manganostibite (AsMn$_{7}$O$_{12}$Sb) by r²SCAN+U -> VB effective density of states at room temperature 5.1e+20 cm⁻³, ΔE to next VB (same spin) 0.08 eV, splitting between the highest spin-up and highest spin-down valence states 0.11 eV
BaBr$_{8}$Fe$_{2}$K (P1) by r²SCAN+U+rVV10 -> VB effective density of states at room temperature 5.2e+20 cm⁻³, ΔE to next VB (same spin) 0.69 eV, splitting between the highest spin-up and highest spin-down valence states 0.57 eV
Cs2KEuCl6 (Fm-3m) by r²SCAN+rVV10 -> VB effective density of states at room temperature 2.2e+20 cm⁻³, ΔE to next VB (same spin) 0.00 eV, splitting between the highest spin-up and highest spin-down valence states 0.31 eV
IrMgNi$_{2}$O$_{6}$ (R3) by r²SCAN+U -> VB effective density of states at room temperature 3e+20 cm⁻³, ΔE to next VB (same spin) 0.00 eV, splitting between the highest spin-up and highest spin-down valence states 0.22 eV
GdO$_{8}$P$_{2}$Tl (I-4m2) by DFT-r2SCAN -> VB effective density of states at room temperature 2.2e+20 cm⁻³, ΔE to next VB (same spin) 0.05 eV, splitting between the highest spin-up and highest spin-down valence states 0.01 eV
GdCl2 (R3m) by r²SCAN+rVV10 -> VB effective density of states at room temperature 6.3e+18 cm⁻³
F$_{6}$InK$_{2}$V (P-1) by r²SCAN+U -> VB effective density of states at room temperature 6.7e+20 cm⁻³, ΔE to next VB (same spin) 0.00 eV, splitting between the highest spin-up and highest spin-down valence states 0.71 eV
CaCoLa$_{2}$O$_{6}$ (P2$_{1}$/c) by r²SCAN+U -> VB effective density of states at room temperature 1.4e+20 cm⁻³, ΔE to next VB (same spin) 0.02 eV, splitting between the highest spin-up and highest spin-down valence states 0.21 eV
BrFINp (R3m) by r²SCAN+rVV10 -> VB effective density of states at room temperature 2.2e+21 cm⁻³, ΔE to next VB (same spin) 0.00 eV, splitting between the highest spin-up and highest spin-down valence states 1.00 eV
CoF$_{6}$PbZn (P-31c) by r²SCAN+U -> VB effective density of states at room temperature 1.9e+20 cm⁻³, ΔE to next VB (same spin) 0.01 eV, splitting between the highest spin-up and highest spin-down valence states 0.52 eV
Ba$_{2}$CrO$_{6}$Pd (P-3m1) by DFT-r2SCAN -> VB effective density of states at room temperature 5.1e+20 cm⁻³, ΔE to next VB (same spin) 0.00 eV, splitting between the highest spin-up and highest spin-down valence states 1.02 eV
AgF$_{6}$KTl (C2) by DFT-r2SCAN -> VB effective density of states at room temperature 6.9e+20 cm⁻³, ΔE to next VB (same spin) 0.93 eV, splitting between the highest spin-up and highest spin-down valence states 0.13 eV